crystal	system	theory	remark	adsorption-induced vacuum level shift [eV]	adsorbate spin magnetic moment from Hirshfeld partitioning (absolute value) [μB]
NH2 adsorbed on Si(100)-(2×1), with one NH2 and one H on each dimer, and every NH2 on the same side of the row	not dissociated, surface concentration 0.85E14 cm-2	r2SCAN+rVV10	at best metastable, as a reacted form is lower in r2SCAN+rVV10; a bond of the surface opens	-0.32	0.03